Q: What does r²SCAN give for PdCu₅Al₆ (Cmmm, no. 65)?
A: The width of the hyperbolic frequency range is 0.00 eV and the mean ε2 over 800–2500 nm (interband only, no Drude term) is 43.

Task: estimate the HSE06 result for CoIrZnGe (F4̄3m, no. 216).
Answer: theoretical energy gap 0.00 eV

Task: estimate the r²SCAN result for TaFeIrZn (F-43m).
Answer: Re(ε) at 633 nm 8.1 and imaginary part of the dielectric constant at a wavelength of 633 nm 17

Task: estimate the r²SCAN result for Sr₇Mg (Fm3̄m, no. 225).
Answer: magnetization M 0.00 μ_B/atom

Task: estimate the r²SCAN result for CaIn(BO₃)₂ (R3̄, no. 148).
Answer: O atomic magnetic moment μ(O) 0.11 μ_B

Task: estimate the r²SCAN result for Li8TaO6 (P-1).
Answer: electron DOS mass m_de 5.6 m_e, effective density of states for electrons at room temperature 3.3e+20 cm⁻³, CB1–CB2 separation within the CBM spin channel 0.17 eV, valence-band hole effective mass 13 m_e, density of states effective mass of holes 10 m_e and VB effective density of states at room temperature 8e+20 cm⁻³

Task: estimate the r2SCAN+U result for PbCuCoF₆ (C2/c, no. 15).
Answer: modulus of the Cu atomic spin moment with SO coupling 0.77 μ_B and modulus of the Co atomic spin moment with SO coupling 2.62 μ_B

Task: estimate the r²SCAN result for SrNi₂Sb₂ (I4/mmm, no. 139).
Answer: interband ε_2 at 3 eV 8.7 and interband ε_2 at 5 eV 6.5

Task: estimate the r²SCAN result for WRu2Ir (Cmcm).
Answer: W 5d projected DOS at the Fermi level (states/eV per W atom) 0.31, Ru 4d projected DOS at the Fermi level (states/eV per Ru atom) 0.79 and Ir 5d projected DOS at the Fermi level (states/eV per Ir atom) 0.43

Q: What does r2SCAN+rVV10 give for C8H7ClO3 (P21)?
A: The energy separation ΔE to the next valence band is 0.00 eV.

Task: estimate the r2SCAN+rVV10 result for RbKSe3 (Cmc21).
Answer: electron DOS mass m_de 0.93 m_e, effective density of states for electrons at room temperature 2.2e+19 cm⁻³, energy separation to the next conduction band 0.86 eV, valence-band hole effective mass 2.3 m_e, density of states effective mass of holes 4.4 m_e and VB effective density of states at room temperature 2.3e+20 cm⁻³

Task: estimate the r2SCAN+U shifted to the HSE06 gap result for WO(PO₄) (Pna2₁, no. 33).
Answer: static refractive index n(0) 2.09, optical dielectric constant 4.36, refractive index at 589 nm 2.75, static electronic birefringence 0.210, refractive-index anisotropy at 589 nm 0.643 and direct-transition absorption onset at α = 1 × 10⁴ cm⁻¹ 1.88 eV

Q: What does r2SCAN+U give for Ag2FeInO4 (P-3m1)?
A: The conduction-band effective mass is 0.42 m_e.

Task: estimate the r²SCAN result for Ag₂Mg₂AsO₆ (C2/m, no. 12).
Answer: magnetization M 0.08 μ_B/atom

Task: estimate the r²SCAN result for tungsten bronze K₂LaTa₅O₁₅.
Answer: E_f -3.18 eV atom⁻¹

Task: estimate the r²SCAN result for Mn2NiN (P63/mmc).
Answer: normalized volume derivative of the magnetic moment, (V/M)(dM/dV) 0.69 and bulk modulus −V(∂P/∂V) 150 GPa